Calculated properties

A neutral Ge vacancy (site 3 of 3) in Si2CGe (space group Pmm2) (48-atom cell) was studied in DFT (PBEsol), where its density of states within about 0.4 eV of the Fermi level equals 0.169 states/eV per atom.
A neutral Ag-on-Au antisite (Ag_Au) (site 2 of 2) in intermetallic Au6AgSn (space group P-6m2) (24-atom cell) was studied in HSE06 hybrid DFT (remark: doubtful), where its density of states within about 0.4 eV of the Fermi level equals 0.229 states/eV per atom.
Te on the Sb site (Te_Sb) in Y4As3Sb (space group Cmmm) (1 in 4) was studied in mBEEF, where its density of states within about 0.4 eV of the Fermi level equals 0.114 states/eV per atom.
Within optB88-vdW, 1T-hafnium(IV) telluride is found to have a density of states within about 0.4 eV of the Fermi level of 0.237 states/eV per atom.
A neutral Ge vacancy (V_Ge) (site 1 of 3) in Sr2Rh3PdGe4 (strontium rhodium palladium germanide) (space group P-4m2) (30-atom cell) was studied in DFT (PBEsol), where its density of states within about 0.4 eV of the Fermi level equals 0.613 states/eV per atom.
Within DFT (PBEsol), a neutral Ca vacancy (V_Ca) in Ca2Ir3Si (calcium iridium silicide) (space group R-3m) (24-atom cell) is found to have a density of states within about 0.4 eV of the Fermi level of 0.792 states/eV per atom.
MgNiSi3 (magnesium nickel silicide) (space group I4mm) was studied in HSE06 hybrid DFT, where its density of states within about 0.4 eV of the Fermi level equals 0.283 states/eV per atom.
Within GAM, a neutral vanadium-on-Pd antisite (site 1 of 2) in intermetallic VPd4Cu3 (space group Pmma) (32-atom cell) is found to have a density of states within about 0.4 eV of the Fermi level of 0.776 states/eV per atom, a spin polarisation near the Fermi level of 41.73 %, a net spin moment of the cell of 10.56 μB and a largest spin moment on one atom of 1.872 μB.
Within r2SCAN+D3(BJ), a neutral Nb-on-Pd antisite (Nb_Pd) (site 3 of 4) in intermetallic YNb2Pd9 (space group P4/mmm) (24-atom cell) is found to have a density of states within about 0.4 eV of the Fermi level of 0.465 states/eV per atom.
A neutral W vacancy (V_W) (site 2 of 3) in intermetallic W3Mo (space group C2/m) (32-atom cell) was studied in DFT-LDA, where its density of states within about 0.4 eV of the Fermi level equals 0.539 states/eV per atom.
Fe7InCN (space group F-43m) was studied in BEEF-vdW, where its density of states within about 0.4 eV of the Fermi level equals 1.084 states/eV per atom, its spin polarisation near the Fermi level equals -53.81 %, its highest zone-centre vibration of the computed cell equals 633.0 cm⁻¹, its largest spin moment on one atom equals 3.038 μB and its energy of mixing from Fe7InN2 and Fe7InC2 in the Fm-3m structure equals 0.949 meV/atom.
Within r2SCAN meta-GGA, Ta2V2Cr7WMo4 (space group I-42m) is found to have a density of states within about 0.4 eV of the Fermi level of 0.593 states/eV per atom and an energy of mixing from TaVW4Mo2 and TaVCr4Mo2 in the P-4m2 structure of 10.76 meV/atom.